Simulation summary

When GaNa3I4 (space group I4/mmm, no. 139) is calculated with MACE-MPA-0 (machine-learned potential) (remark: without LO-TO splitting), the highest phonon wavenumber at q = 0 (without LO–TO splitting) is 108 1/cm.
We ran optPBE-vdW on the (10-10) surface of Sr6PtBi2 (space group P-62m) (15.2 Å film) and found that its calculated VBM–CBM gap is 0.0 eV.
When Fe11Si5 (space group Pm-3m, no. 221) is calculated with DFT (PBEsol), the average DOS within approximately ±0.4 eV of the Fermi level is 0.784 states/eV per atom, the spin polarization near E_F is 38.34 % and the maximum local spin moment is 2.529 μ_B.
We ran SCAN+rVV10 on a neutral Li_{i} center in FeRuMg2O6 (space group R3, no. 146) (40-atom host supercell, chemical potentials taken from the elemental phases) (remark: doubtful: it includes the strain energy of another functional's geometry) and found that its defect formation energy is -2.2 eV.